Calculated properties

formula & case & theory & transition-state interatomic distance of the O–Si bond made in the reaction [Å] & transition-state interatomic distance of the H–Si bond made in the reaction [Å] & d(O–H) at the TS (bond cleaved) [Å] & lower bound on the imaginary frequency of the transition state [cm-1] \\
\hline
2×1-reconstructed Si(001) with unrebonded SB steps, otherwise H-terminated & reaction H2O(g) → OH* + H* (dissociative adsorption) at two neighbouring atoms of a step's edge (bare Si and bare Si), 4.73 nm² supercell & r2SCAN+rVV10 & 1.82 & 1.99 & 1.18 & 929 \\